Calculated properties

| Compound | Symmetry | Theory | Remark | Formation enthalpy [eV/atom] | measured |
|---|---|---|---|---|---|
| Cu2NbN2Br | P-6m2, #187 | GGA-PBEsol | - | -0.21 | - |
| FeGa2 | P4/mmm, #123 | MACE-MPA-0 (machine-learned potential) | - | -0.14 | - |
| SiC | P-6m2, #187 | GGA-PBEsol | doubtful: it includes the strain energy of another functional's geometry | 0.96 | SiC (3C, F-43m): formation enthalpy -62.7 kJ/mol (298 K) |
| CdPbSeTe | R3m, #160 | r²SCAN | - | -0.48 | - |